First-principles data

* copper (111) surface, bare before adsorption, with 4.6 × 10¹⁴ H atoms/cm² adsorbed, 0.66 nm² supercell: r²SCAN+rVV10 (remark: from a provisional projection) mean H-Cu ICOHP (added H bonded to 3 Cu, in an hcp hollow) -1.30 eV, mean H-Cu bond order ICOBI (added H bonded to 3 Cu, in an hcp hollow) 0.17